formula; symmetry; method; result
C10H11Cl5N2Re; P21/m; r2SCAN+rVV10; net magnetic moment μ 0.00 Bohr magnetons per atom
La4PTeSe2; P2/m; r2SCAN+rVV10; "stiffness coefficient c11 117 GPa; stiffness coefficient c12 37.7 GPa; stiffness coefficient c13 54.4 GPa; stiffness coefficient c22 121 GPa; stiffness coefficient c23 55.8 GPa; stiffness coefficient c33 102 GPa"